crystal; case; theory; remark; thermodynamically stable charge state with EF at the 4H-SiC valence band maximum [e]; stable charge state at the CBM of 4H-SiC [e]
O substituting for C close to the interface of SiO2 with the polar 4H-SiC surfaces; 3.6 Å into 4H-SiC from interface 2 (C face, (000-1), 4H-SiC/SiO2), site bonded to 4 Si; r2SCAN meta-GGA; "one site in one model; shallow levels aren't counted"; 2; 0.00